Computed values

We ran HSEsol on ZnBaGe in Cmcm and found that its density of states within about 0.4 eV of the Fermi level is 0.202 states/eV per atom.
We ran DFT-LDA on a neutral vacant technetium site (Va(Tc)) in TcBr3 in Pmmn (32-atom supercell) and found that its density of states within about 0.4 eV of the Fermi level is 0.981 states/eV per atom.
We ran vdW-DF-cx on IrZr3N in Cmcm and found that its density of states within about 0.4 eV of the Fermi level is 0.617 states/eV per atom.
When oxygen on the nitrogen site (O(N)) (next to 3 Sc and 3 Zr) in Zr5Sc3N8 in R-3m (substitution level 1/16) is calculated with r2SCAN+rVV10, the density of states within about 0.4 eV of the Fermi level is 0.276 states/eV per atom.
We ran GGA-PBEsol on antimony on the germanium site (Sb(Ge)) (site 3 of 3) in AgPt3La2Ge4 in C222 (substitution level 1/12) and found that its density of states within about 0.4 eV of the Fermi level is 0.436 states/eV per atom.
We ran rSCAN on GaAlPd4S6 in P1 and found that its density of states within about 0.4 eV of the Fermi level is 0.291 states/eV per atom.
We ran r²SCAN on neutral antisite copper on the silver sublattice (Cu(Ag)) (next to 6 Ag and 6 Cu) in Cu4Ag5 in P31m (27-atom supercell) (remark: doubtful) and found that its density of states within about 0.4 eV of the Fermi level is 0.289 states/eV per atom.
We ran optB88-vdW on InPtU in P-62m and found that its density of states within about 0.4 eV of the Fermi level is 1.940 states/eV per atom, its spin polarisation near the Fermi level is 71.71 % and its largest spin moment on one atom is 2.070 μB.
We ran HISS on CoNiPt2 in P-1 and found that its density of states within about 0.4 eV of the Fermi level is 0.293 states/eV per atom, its spin polarisation near the Fermi level is -24.56 % and its largest spin moment on one atom is 2.410 μB.
We ran OFR2 on AlPd7Ge2 in I4/mmm and found that its density of states within about 0.4 eV of the Fermi level is 0.306 states/eV per atom.
When a neutral Ge vacancy in Ca2Ir2GeSi in P4mm (24-atom cell) is calculated with HSE, the density of states within about 0.4 eV of the Fermi level is 0.388 states/eV per atom.
When gallium on the iridium site (Ga(Ir)) in post-perovskite IrCaO3 (substitution level 1/6) is calculated with GGA-PBEsol, the density of states within about 0.4 eV of the Fermi level is 0.490 states/eV per atom.
We ran r²SCAN on a neutral vacant copper site (Va(Cu)) in CoCu2Ba2O2S2 in I4/mmm (36-atom supercell) and found that its density of states within about 0.4 eV of the Fermi level is 0.259 states/eV per atom, its net spin moment of the cell is 11.47 μB and its largest spin moment on one atom is 2.460 μB.
We ran GGA-PBEsol on a neutral Sb-on-Rh antisite (site 2 of 3) in Sr2Rh4Sn3Sb in P-4m2 (30-atom cell) and found that its density of states within about 0.4 eV of the Fermi level is 0.536 states/eV per atom.
When Au substituting for Ir in CaIrP in P213 (1 in 8) is calculated with N12, the density of states within about 0.4 eV of the Fermi level is 0.329 states/eV per atom.
When neutral interstitial hydrogen (H(i)) in GaBa6Sb2 in P31m (27-atom supercell) is calculated with r²SCAN, the density of states within about 0.4 eV of the Fermi level is 0.756 states/eV per atom.